| Formula | System | Method | Remark | Result |
|---|---|---|---|---|
| the gas-phase reaction ZnClBr → ZnCl + Br | - | ωB97M-V//PBE0-D3(BJ) | - | ΔH_diss(298 K) of the bond 369.2 kJ/mol; Gibbs energy change on reaction at 298 K and 1 bar 331 kJ/mol; Gibbs energy change on reaction at 500 K and 1 bar 304 kJ/mol; Gibbs energy change on reaction at 700 K and 1 bar 277 kJ/mol |
| gas-phase reaction Co(MeCp)(chd) → Co(chd) + MeCp | chd: 1,3-cyclohexadiene | CCSD(T)//PBE0-D3(BJ) | not checked against measurements; a ground state's spin is unsure; a large T1 diagnostic | ΔH_diss(298 K) of the bond 499.4 kJ/mol |
| gas-phase reaction W(CO)5(PF3) → W(CO)5 + PF3 | - | ωB97M(2)//PBE0-D3(BJ) | this method missed its lab check | ΔH_diss(298 K) of the bond 192.0 kJ/mol |
| gas-phase reaction Si(nBu)(NMe2)3 → Si(NMe2)3 + nBu | - | r2SCAN-D4//PBE0-D3(BJ) | - | ΔH_diss(298 K) of the bond 333.7 kJ/mol |
| gas-phase reaction InCl2(NHMe) → InCl2 + NHMe | - | ωB97M(2)//PBE0-D3(BJ) | not checked against measurements | ΔH_diss(298 K) of the bond 263.6 kJ/mol |
| gas-phase reaction SbH2(OiPr) → SbH2 + OiPr | - | ωB97M(2)//PBE0-D3(BJ) | not checked against measurements | ΔH_diss(298 K) of the bond 280.4 kJ/mol |
| gas-phase reaction P(nPr)3 → P(nPr)2 + nPr | - | CCSD(T)//PBE0-D3(BJ) | - | ΔH_diss(298 K) of the bond 298.2 kJ/mol |
| gas-phase reaction Ir(EtCp)(CO)2 → Ir(EtCp)(CO) + CO | - | r2SCAN-D4//PBE0-D3(BJ) | not checked against measurements; a ground state's spin is unsure | ΔH_diss(298 K) of the bond 297.4 kJ/mol |
| the gas-phase reaction SiCl4(NMe3) → SiCl4 + NMe3 | - | PBE0-D3(BJ) | not checked against measurements; a ligand is only loosely held | ΔH_diss(298 K) of the bond 17.6 kJ/mol; entropy change of the reaction at 298 K and 1 bar 143 J/(mol K) |
| gas-phase reaction SiBr(OMe)3 → Si(OMe)3 + Br | - | ωB97M(2)//PBE0-D3(BJ) | - | ΔH_diss(298 K) of the bond 433.3 kJ/mol |
| gas-phase reaction AlMe2(OSiH3) → AlMe2 + OSiH3 | - | ωB97M-V//PBE0-D3(BJ) | not checked against measurements | ΔH_diss(298 K) of the bond 576.8 kJ/mol; Gibbs energy change on reaction at 298 K and 1 bar 537 kJ/mol; Gibbs energy change on reaction at 500 K and 1 bar 506 kJ/mol; Gibbs energy change on reaction at 700 K and 1 bar 476 kJ/mol |
| gas-phase reaction SnMe3(NMe2) → SnMe3 + NMe2 | - | ωB97M(2)//PBE0-D3(BJ) | not checked against measurements | ΔH_diss(298 K) of the bond 274.0 kJ/mol |
| the gas-phase reaction Si(SiH3)(NMe2)3 → Si(SiH3)(NMe2)2 + NMe2 | - | ωB97M(2)//PBE0-D3(BJ) | not checked against measurements | ΔH_diss(298 K) of the bond 394.2 kJ/mol |
| gas-phase reaction V(tBu)4 → V(tBu)3 + tBu | - | r2SCAN-D4//PBE0-D3(BJ) | - | ΔH_diss(298 K) of the bond 129.2 kJ/mol |
| gas-phase reaction Zr(NMe2)3(OH) → Zr(NMe2)2(OH) + NMe2 | - | ωB97M(2)//PBE0-D3(BJ) | not checked against measurements | ΔH_diss(298 K) of the bond 368.4 kJ/mol |
| gas-phase reaction SiCl3(NiPr2) → SiCl3 + NiPr2 | - | CCSD(T)//PBE0-D3(BJ) | not checked against measurements | ΔH_diss(298 K) of the bond 403.8 kJ/mol |
| gas-phase reaction HfCl3(NHEt) → HfCl3 + NHEt | - | ωB97M(2)//PBE0-D3(BJ) | not checked against measurements | ΔH_diss(298 K) of the bond 429.6 kJ/mol |
| gas-phase reaction TiF4(py) → TiF4 + pyridine | py: pyridine | CCSD(T)//PBE0-D3(BJ) | not checked against measurements | ΔH_diss(298 K) of the bond 89.9 kJ/mol |
| gas-phase reaction ZrF4(NCMe) → ZrF4 + MeCN | NCMe: acetonitrile | ωB97M-V//PBE0-D3(BJ) | not checked against measurements | ΔH_diss(298 K) of the bond 71.1 kJ/mol; Gibbs energy change on reaction at 298 K and 1 bar 34 kJ/mol; Gibbs energy change on reaction at 500 K and 1 bar 5 kJ/mol; Gibbs energy change on reaction at 700 K and 1 bar -22 kJ/mol |
| gas-phase reaction CoCl2(NMe3) → CoCl2 + NMe3 | - | CCSD(T)//PBE0-D3(BJ) | - | ΔH_diss(298 K) of the bond 138.4 kJ/mol |
| gas-phase reaction SnMe3(OEt) → SnMe3 + OEt | - | PBE0-D3(BJ) | not checked against measurements | ΔH_diss(298 K) of the bond 321.8 kJ/mol; entropy change of the reaction at 298 K and 1 bar 177 J/(mol K) |
| gas-phase reaction GaH(NMe2)2 → Ga(NMe2)2 + H | - | ωB97M-V//PBE0-D3(BJ) | not checked against measurements | ΔH_diss(298 K) of the bond 345.4 kJ/mol; Gibbs energy change on reaction at 298 K and 1 bar 310 kJ/mol; Gibbs energy change on reaction at 500 K and 1 bar 285 kJ/mol; Gibbs energy change on reaction at 700 K and 1 bar 260 kJ/mol |
| the gas-phase reaction TeClI → TeCl + I | - | ωB97M-V//PBE0-D3(BJ) | spin-orbit coupling is treated only roughly | ΔH_diss(298 K) of the bond 140.3 kJ/mol; Gibbs energy change on reaction at 298 K and 1 bar 109 kJ/mol; Gibbs energy change on reaction at 500 K and 1 bar 87 kJ/mol; Gibbs energy change on reaction at 700 K and 1 bar 65 kJ/mol |
| the gas-phase reaction TaF4(OEt) → TaF3(OEt) + F | - | r2SCAN-D4//PBE0-D3(BJ) | - | ΔH_diss(298 K) of the bond 589.0 kJ/mol |